{"formula": "Pa1 Rh2 Y2", "sg": "C2/c, #15", "xc": "linear response in r2SCAN", "EPC constant λ calculated with r2SCAN": 0.85}
{"formula": "wurtzite magnesium telluride", "sg": "P63mc, #186", "case": "carriers: holes", "xc": "PBEsol, with HSE06's band energies", "mobility of holes along the most favourable axis, computed using full matrix elements [cm²/(V s)]": 31, "in-plane hole mobility (ab plane of a tetragonal, trigonal or hexagonal crystal) [cm²/(V s)]": 26, "c-axis hole mobility (tetragonal, trigonal or hexagonal crystal) [cm²/(V s)]": 31, "hole weighted mobility μ_w (mobility × DOS mass^(3/2)) [cm²/(V s)]": 54, "momentum scattering time of holes [fs]": 18, "absolute value of the Seebeck coefficient S at p = 10¹⁸ cm⁻³ (p-type, same model) [uV/K]": 510}
{"formula": "Nb3C2H", "sg": "Immm, #71", "xc": "r2SCAN meta-GGA", "shear modulus G [GPa]": 159, "elastic modulus [GPa]": 395}
{"formula": "C3 Mg1 W2", "sg": "C2/m, #12", "xc": "r2SCAN meta-GGA", "volume per atom [A^3/atom]": 10}
{"formula": "NaTaNb2O5F6", "sg": "C2/c", "case": "(001) surface", "xc": "r2SCAN meta-GGA", "E_vac − E_VBM [eV]": 7.1}
{"formula": "Cr1 O6 Sb1 Zr1", "sg": "P-31c, #163", "xc": "r2SCAN+U", "shear modulus G [GPa]": 110, "elastic modulus [GPa]": 282}
{"formula": "Heusler ScPd2Al", "case": "spin-orbit: if heavy", "xc": "anisotropic Eliashberg theory in r2SCAN", "r2SCAN superconducting critical temperature from the anisotropic Eliashberg equations with any spin–orbit coupling (SOC) correction applied [K]": 1.0}
{"formula": "Fe17 O25", "sg": "C2/m, #12", "xc": "r2SCAN+U", "calculated band-gap energy [eV]": 0.6}
{"formula": "lanthanum tantalate", "sg": "P21/c, #14", "xc": "r2SCAN meta-GGA", "ρ_calc [g/cc]": 7.75}
{"formula": "Ba1 Ge3 O17 Si2 Y4", "sg": "P21/m, #11", "xc": "HSE06 hybrid DFT", "calculated E_g^dir [eV]": 5.80, "ρ_calc [g/cc]": 4.57, "E_compound − E_competing phases [meV atom⁻¹]": 2}
{"formula": "Cd3 Cu6 Sb4 Se12", "sg": "R3, #146", "case": "temperature: 300", "xc": "Boltzmann equation in r2SCAN", "isotropic average of the lattice thermal conductivity at 300 K at the r2SCAN level [W/mK]": 1.81, "worst-direction phonon thermal conductivity k_ph at 300 K (Boltzmann transport, r2SCAN) [W/mK]": 1.79, "anisotropy factor κ_lat(max)/κ_lat(min) at T = 300 K from the BTE with the r2SCAN meta-GGA": 1.02, "average relative linewidth ⟨Γ/ω⟩ at 300 K from the r2SCAN phonon Boltzmann equation [%]": 3.82, "proportion of κ_L due to wave-like phonon tunnelling at 300 K (Boltzmann equation, r2SCAN) [%]": 9.71}
{"formula": "K1 O5 Ta1 Ti1", "sg": "Pnma, #62", "case": "temperature: 300, bands: hse06, carriers: holes, doping: 19", "xc": "r2SCAN's bands fitted to HSE06's (with spin-orbit coupling)", "HSE06+SOC band gap of the bands used [eV]": 4.77}